Calculated properties

1. o-Hf0.5Zr0.5O2(100) on a-SiO2, Hf atom (bonded to 6 O at 2.03 to 2.58 Å and 1 N at 2.14 Å; bonded to the added N; 0.8 Å into the orthorhombic Hf0.5Zr0.5O2 from the interface) at an O vacancy with added N (charge +1; 0.6 Å into the orthorhombic Hf0.5Zr0.5O2 from the interface) in a stack: hybrid DFT (HSE06) (remark: one small model of the interface; the alloy is an ordered stand-in; includes a wider rearrangement of the stack) ground-state intrinsic atomic orbital (IAO) charge on the hafnium atom 1.57 e